First-principles data

crystal; symmetry; method; result
orthorhombic BAsO3; Pna21; r²SCAN; "G 8 GPa; Young's modulus 19 GPa"
monoclinic Cd2SiTe4; Pc; r2SCAN+rVV10; volume 32.4 Å3/atom